Simulation summary

| Compound | Space group | System | Method | Remark | Result |
|---|---|---|---|---|---|
| the second transition state in the aqueous oxidation of the In-As bond of In(OH)2(H2O)-AsH2 (a cluster model of InAs) by H2O2 | - | no further explicit waters, etchant at 1 mol/L, multistep oxidation; at this point: 2 H transfers | ωB97M-V/SMD//B3LYP-D4 | - | In-As Wiberg bond order (bond to the leaving group) 0.65; intrinsic atomic orbital charge on the central In 1.46 e; intrinsic atomic orbital charge on the leaving As 0.81 e |
| amorphous In-Ga-Zn oxide (In:Ga:Zn = 4:1:1) | - | In atom (bonded to 5 O at 2.03 to 2.47 Å), defect-free, quenched sample 6 | DFT (r2SCAN) | such values missed their lab check, which had only other elements; a learned potential made the glass | quadrupole coupling C_Q of ¹¹⁵In -402 MHz; field-gradient asymmetry η 0.16 |
| the gas-phase protolysis IrCl3 + H2O2 → Ir(OOH)Cl2 + HCl | - | - | transition-state theory with Eckart tunneling on PBE0-D3(BJ)//ωB97X-D3(BJ) | the same calculation in ωB97M-V missed its lab check on rates; overstated, as the saddle lies below the reactants; strong spin-orbit coupling is left out | log10 of the rate constant in cm³ molecule⁻¹ s⁻¹ (100 °C, high-pressure limit) -12.4; log10 of the rate constant in cm³ molecule⁻¹ s⁻¹ (200 °C, high-pressure limit) -12.1; log10 of the rate constant in cm³ molecule⁻¹ s⁻¹ (300 °C, high-pressure limit) -12.2; log10 of the rate constant in cm³ molecule⁻¹ s⁻¹ (400 °C, high-pressure limit) -12.4 |
| Ga2O3 in the amorphous state | - | reaction Ga-O + H2S → Ga-SH + H-O of one molecule with one Ga-O bond, at one 2.01 Å bond picked as typical, with the attacked Ga bonded to 6 O, and the leaving O to 3 Ga at angles of 107° and 131° to the bond | PBE0-D3(BJ) on r²SCAN+rVV10 geometries | a learned potential made the glass | theoretical gap of the cell at Γ (before the molecule comes) 4.38 eV; theoretical gap of the cell at Γ (with the molecule beside it, before it reacts) 4.29 eV; theoretical gap of the cell at Γ (at the transition state) 4.19 eV; theoretical gap of the cell at Γ (in the product) 4.52 eV |
| (2×1)-reconstructed Si(100) surface with one Si–OH and one Si–H per dimer, all Si–OH on the same side of the row | - | I atom (bonded to Ti; one of 4 alike) of intact adsorbed TiI4, coverage 0.85 per nm² | r²SCAN on r²SCAN+rVV10 geometries | the surface is metastable, as it has a lower form; less sure, as electrons probably drifted into a level that the hole pulls down | Bader charge of I (with the core hole, counting its charge) 0.12 e; adsorbate's gain of Bader electrons with the core hole (which overstates the charge transfer) 0.21 |
| HF attack, with H3O⁺, on the Si-Si bond of Si(OH)F-Si in water, at an edge site of a ten-atom Si cluster capped with H that models a Si(100) surface | - | 3 further explicit waters, etchant at 1 mol/L, its parts already together, associative path | ωB97M-V/SMD//B3LYP-D4 | this method missed its lab check | electronic energy of the reactant complex relative to the separated reactants -37.7 kJ/mol; electronic energy of the first transition state relative to the separated reactants (Si-F forms and H transfer) -6.9 kJ/mol; electronic energy of the first intermediate relative to the separated reactants (adduct) -47.6 kJ/mol; electronic energy of the second transition state relative to the separated reactants (Si-Si breaks and H transfer) 14.2 kJ/mol; electronic energy of the second intermediate relative to the separated reactants (with the bond broken and a new group on the center) 4.8 kJ/mol; electronic energy of the third transition state relative to the separated reactants (2 H transfers) 14.1 kJ/mol |
| Au at the Ru(0001)/TiN(111) coincidence interface with Ti-terminated TiN | - | one solute atom per 1.01 nm², matched at 16:13 surface cells, rotated by 13.9°, TiN strained by 0.3% and 0.3% | DFT (PBEsol) | the same calculation in r2SCAN missed its lab check; an idealized interface, with no sites tried inside the TiN; the conductor would break within itself first | Rice-Wang change in the work of separation per solute atom (negative if embrittling) (solute on the Ru fracture surface) -0.60 eV |
| rearranged form of bare C54-TiSi2(001), after adsorbing 0.6 O per nm² | - | removal of one surface atom as Ti(g), 1.57 nm² cell | r²SCAN+rVV10 | not checked against measurements; a rebuilt layer, which a real surface needn't reach; an upper bound | removal energy (at the easiest site found, with any ligands taken from the surface) 7.21 eV |
| amorphous indium gallium zinc oxide with an atomic ratio of In:Ga:Zn = 1:3:6 | - | O atom (bonded to 1 Ga and 3 Zn; 3.37 Å from the defect) at an O vacancy with one H 2.9 Å away (charge -1; as H on metal; the missing O was bonded to 1 Ga and 3 Zn; the metals nearest to the vacant site are Zn at 1.7 Å, Ga at 1.7 Å, Zn at 1.7 Å, Zn at 2.6 Å and Zn at 2.9 Å) | HSE06 on r²SCAN geometries | such values missed their lab check; a learned potential made the glass; metals trap two of the electrons, and in HSE06 such forms are almost never as stable as charge +1 | quadrupole coupling C_Q of ¹⁷O -2.78 MHz |
| gaseous MoCp(CO)2(NO) | - | name: dicarbonyl(cyclopentadienyl)(nitrosyl)molybdenum | G0W0@ωB97X-D3(BJ)//ωB97X-D3(BJ) | not checked against measurements | binding energy of occupied level 7 (counted from the highest, with levels of like energy grouped) 14.3 eV; binding energy of occupied level 8 (counted from the highest, with levels of like energy grouped) 14.6 eV; binding energy of occupied level 9 (counted from the highest, with levels of like energy grouped) 15.2 eV; binding energy of occupied level 10 (counted from the highest, with levels of like energy grouped) 15.4 eV; binding energy of occupied level 11 (counted from the highest, with levels of like energy grouped) 15.6 eV; binding energy of occupied level 12 (counted from the highest, with levels of like energy grouped) 16.3 eV |
| amorphous In-Ga oxide (In:Ga = 2:1) | - | In atom (neighbours O at 2.07, 2.09, 2.16, 2.23, 2.37 and 2.55 Å; nearest metal Ga at 3.20 Å; 3.06 Å from the defect) at interstitial H (charge +1; as a hydroxyl; nearest metals In at 2.5 Å, In at 2.5 Å, In at 2.8 Å, In at 3.0 Å and In at 3.1 Å) | r²SCAN ΔSCF | not checked against measurements; a learned potential made the glass; without the cell's charged background, about 0.2 eV higher per unit of positive charge | core-level In 3d binding-energy shift (relative to its element's mean in the defect-free film) 0.34 eV |
| In-Zn-O in the amorphous phase (In:Zn at. ratio 1:5) | - | Zn atom (neighbours O at 1.87, 2.00 and 2.01 Å; nearest metal In at 2.86 Å; 2.04 Å from the defect) at an O vacancy with one H 3.3 Å away (charge 0; as H on metal; the missing O was bonded to 4 Zn; the metals nearest to the vacant site are In at 1.8 Å, Zn at 2.0 Å, Zn at 2.1 Å, In at 2.5 Å and Zn at 3.4 Å) | DFT (r2SCAN) | not checked against measurements; a learned potential made the glass; it may ionize in a larger cell; the isotropic part lacks core polarization; this form is never the stable one in HSE06 | isotropic ⁶⁷Zn hyperfine coupling 206 MHz; principal ⁶⁷Zn hyperfine value (smallest in size) 197 MHz; principal ⁶⁷Zn hyperfine value (middle in size) 197 MHz; principal ⁶⁷Zn hyperfine value (largest in size) 223 MHz |
| InP | F-43m | Bi on P's site at the P core of the 30° Shockley partial, Burgers vector 1/6⟨112⟩, line along ⟨110⟩, glide plane (111), core structure: glide set, with its core atoms paired along the line, one defect per 16.7 Å of line | DFT (r2SCAN) | this method missed its lab check in Si | binding energy to the dislocation (positive if they attract, Fermi level 0.49 eV above the valence band) 0.35 eV; binding energy to the dislocation (positive if they attract, Fermi level 0.99 eV above the valence band) 0.46 eV |
| parallel bilayer of H-WTe2 on ZrS2 in AbC BcB stacking | - | sites lettered from the bottom, anions in capitals, strained to a common lattice | rev-vdW-DF2 | not checked against measurements; rough, as the gap is nearly or fully closed | valence band maximum relative to the vacuum above -4.985 eV; conduction band minimum relative to the vacuum above -5.043 eV |
| amorphous In-Ga-Zn oxide (In:Ga:Zn = 1:3:2) | - | O atom (bonded to 1 Ga and 3 Zn at 1.87 to 2.19 Å), defect-free, quenched sample 8 | DFT (r2SCAN) | such values missed their lab check; a learned potential made the glass | quadrupole coupling C_Q of ¹⁷O -3.08 MHz; field-gradient asymmetry η 0.61 |
| hydroxylated α-phase Al2O3(0001) at 15.3 bridging OH per nm² | - | reaction O-H* + O-Zn(OH)* → (O)2Zn* + H2O (condensation; following O-H* + ZnMe2 → O-ZnMe* + CH4 and then O-ZnMe* + H2O → O-Zn(OH)* + CH4; the grafted Zn is bonded to one O and two OH of the surface), 1.37 nm² cell | RPBE//r²SCAN+rVV10 | not checked against measurements; the path ends above the lowest product, and the step's own rise may be far lower | overall barrier (largest rise from any state to a later one, desorption included) 1.90 eV |
| the reaction CH3NC(CH2)NCH3* → CH3NCNCH3* + CH2* on Si-terminated CoSi2(111) precovered with 5.4 Cl per nm² | - | 1.12 nm² cell | optB88-vdW//rev-vdW-DF2 | not checked against measurements; the surface itself rearranges; the layer rearranges into a lower form than its reference; the layer has a lower arrangement that the search missed | reaction energy (each species adsorbed separately) -0.03 eV |
| α-cristobalite SiO2(101) slab terminated by 4.9 single Si–OH groups per nm² of surface | - | etch step (*O)2SiCl2 + HCl(g) → (*O)SiCl3 + *OH (HCl breaking the Si-O back bond; once the site has reacted with 1 HCl), 1.63 nm² cell | HSE06-D3(BJ)//r²SCAN+rVV10 | not checked against measurements | adsorption energy before reaction (negative if bound) -0.44 eV; reaction energy (from the separated reactants to the product) 0.71 eV; reaction energy (from the separated reactants to the product, at the best site found) -0.01 eV |
| interstitial H in amorphous In-Ga-Zn oxide (In:Ga:Zn = 2:1:1) | - | 171-atom sample no. 7, Fermi level at the conduction band minimum, against ½H2 | HISS | a learned potential made the glass; not checked against measurements; includes a lasting rearrangement of the glass | formation energy at the most stable site (charge -1, as a hydroxyl beside two trapped electrons) -0.28 eV |
| elemental tantalum (Ta) | Im-3m | Ag on Ta's site at the 1/2⟨111⟩ 71° mixed dislocation, Burgers vector 1/2⟨111⟩, line along ⟨111⟩, glide plane (110), one defect per 8.5 Å of line | DFT (PBEsol) | - | distance from Ag to its nearest atom (in the bulk) 2.87 Å; Löwdin charge of Ag (in the bulk) 0.66 e |
| isolated Hf⁰–Tl⁰ atom pair | - | lowest electronic state found, head-on collision, by centre-of-mass energy | scalar-relativistic r²SCAN | not checked against measurements; lacks spin-orbit coupling, which matters here | distance of closest approach (at 1 eV) 2.215 Å; distance of closest approach (at 3 eV) 2.074 Å; distance of closest approach (at 10 eV) 1.836 Å; distance of closest approach (at 30 eV) 1.573 Å; distance of closest approach (at 100 eV) 1.271 Å |
| wurtzite-phase Ga0.67Sc0.33N (0001) layer between two grounded Al-terminated RhAl (001) contacts | - | 8 cation planes thick, ordered alloy with zigzag chains of the rarer cation, CsCl-type RhAl strained to fit the film, abrupt single-domain model | RPBE on r²SCAN+rVV10 geometries | the same calculation in r2SCAN+rVV10 missed its lab check; includes any change in the interface's bonding | change in the electron barrier on polarization switching (pointing away from the electrode minus toward it) -1.14 eV |
| amorphous In-Ga oxide (In:Ga = 1:1) | - | H atom (neighbours Ga at 1.60 Å (which has 3 O); nearest O at 2.67 and 2.68 Å) at an O vacancy holding one H (charge 0; as H on metal; the missing O was bonded to 1 In and 2 Ga; nearest metals Ga at 2.0 Å, Ga at 2.3 Å, In at 2.4 Å, In at 2.7 Å and In at 3.5 Å) | HSE06 on r²SCAN geometries | not checked against measurements; a learned potential made the glass; this form is never the stable one in HSE06 | isotropic ¹H hyperfine coupling 48.2 MHz; principal ¹H hyperfine value (smallest in size) 43.3 MHz; principal ¹H hyperfine value (middle in size) 44.8 MHz; principal ¹H hyperfine value (largest in size) 56.7 MHz |
| an As vacancy near the interface of Al2O3 on cation-terminated In0.5Ga0.5As(001) | - | 2.0 Å into the In0.5Ga0.5As from interface 1, the upper cation-terminated (001) face of In0.5Ga0.5As against Al2O3 | DFT (r2SCAN) | one site in one model; one charge is only metastable; includes a wider rearrangement of the stack; the same calculation in HSE06 missed its lab check | transition level above valence band of In0.5Ga0.5As (+3/+1) -0.63 eV; transition level above valence band of In0.5Ga0.5As (+2/+1) -1.20 eV; transition level above valence band of In0.5Ga0.5As (+1/0) 0.43 eV; transition level above valence band of In0.5Ga0.5As (+1/-1) 0.39 eV; transition level above valence band of In0.5Ga0.5As (0/-1) 0.35 eV; transition level above valence band of In0.5Ga0.5As (-1/-2) 1.53 eV |
| rhodium aluminide (RhAl) | Pm-3m | Sc replacing Rh, rich limits set by the pure elements or spontaneous vacancies, ignoring other compounds | PBEsol on r²SCAN geometries | not checked against measurements; may not be converged with the cell's size | solution energy (Rh-rich, Sc from bulk Sc) 2.38 eV; solution energy (Al-rich, Sc from bulk Sc) 0.44 eV |
| amorphous In-Ga oxide (In:Ga = 1:5) | - | O atom (bonded to 3 Ga; 3.04 Å from the defect) at an O vacancy (charge 0; the missing O was bonded to 4 Ga; nearest metals Ga at 1.5 Å, Ga at 2.0 Å, Ga at 2.3 Å, Ga at 2.4 Å and Ga at 3.3 Å) | HSE06 on r²SCAN geometries | such values missed their lab check; a learned potential made the glass | quadrupole coupling C_Q of ¹⁷O 4.74 MHz |
| gallium mononitride (GaN) | - | complex formed by Fe replacing Ga and Ge replacing Ga, charge +1, spin 5/2, about Cs symmetry, nucleus: Ga with 4 N at 1.94 to 1.95 Å, 3.19 Å from the atom with the most spin, mean of 2 alike | hybrid DFT (HSE06) | - | quadrupole coupling eQVzz/h of ⁶⁹Ga -2.71 MHz; field-gradient asymmetry η 0.82; net spin on the atom (in its Voronoi cell) 0.009 electrons; net s spin on the atom (in its PAW sphere) 0.002 electrons; net p spin on the atom (in its PAW sphere) 0.005 electrons; net d spin on the atom (in its PAW sphere) 0.004 electrons |
| the reaction Ru(CH2CHCHCH2)(PhEt)* + O* → Ru(cyclo[C(CHCH3)CHCHCHCHCH])(CH2CHCHCH2)* + OH* on Ru(0001) precovered with 5.0 O per nm² | - | 1.59 nm² cell, PhEt: ethylbenzene | r²SCAN+rVV10//rev-vdW-DF2 | the same calculation in rev-vdW-DF2 missed its lab check on clean surfaces' barriers; a pose with a barely broken bond is lower; an adsorbed state may be short-lived | activation barrier from the separately adsorbed reactants 1.11 eV |
| complexation equilibrium [Ru(C5H7O2)(H2O)4]²⁺ + C5H7O2⁻ ⇌ [Ru(C5H7O2)2(H2O)2]⁺ + 2 H2O in water | - | ligand, in any protonation state: acetylacetonate | ωB97M-V/C-PCM//B3LYP-D4 with no outer waters | the same calculation in ωB97M-V/SMD missed its lab check | log10 of the binding constant at 25 °C 30.6 |
| the gas-phase protolysis Zr(OH)F3 + H2O → Zr(OH)2F2 + HF | - | - | transition-state theory with Eckart tunneling on ωB97M-V//ωB97X-D3(BJ) | this method missed its lab check on rates | log10 of the rate constant in cm³ molecule⁻¹ s⁻¹ (100 °C, high-pressure limit) -15.6; log10 of the rate constant in cm³ molecule⁻¹ s⁻¹ (200 °C, high-pressure limit) -14.4; log10 of the rate constant in cm³ molecule⁻¹ s⁻¹ (300 °C, high-pressure limit) -13.9; log10 of the rate constant in cm³ molecule⁻¹ s⁻¹ (400 °C, high-pressure limit) -13.7 |
| tetragonal strontium titanium trioxide | - | Os replacing Ti, net spin 1 μB at charge -1 and 0 μB at charge -2 | DFT (r2SCAN) | depends on the cell's size; may include a distortion of the host itself; this method missed its lab check | transition level above valence band (-1/-2) 2.14 eV; transition level below conduction band (-1/-2) 0.16 eV |
| In–O bond cleavage in In(OH)2(H2O)-OIn(OH)2(H2O) (a cluster model of In2O3) by HCl in aqueous solution | - | 3 further explicit waters, etchant at 1 mol/L, its parts already together, a path on which the metal first binds the new group | ωB97M-V/SMD//B3LYP-D4 | this method missed its lab check; the metal has fewer neighbors than in many solids, so may react far more easily than its film; the metal may hold too few waters; ωB97M-V's barriers on metals are below measured ones; forms with a further bridge, which can be much lower, were left out | gas-phase electronic part of the Gibbs energy barrier at 25 °C 53.0 kJ/mol; continuum solvation part of the Gibbs energy barrier at 25 °C -20.8 kJ/mol; zero-point part of the Gibbs energy barrier at 25 °C -0.6 kJ/mol; thermal enthalpy part of the Gibbs energy barrier at 25 °C -3.2 kJ/mol; entropic (-TΔS) part of the Gibbs energy barrier at 25 °C 6.1 kJ/mol |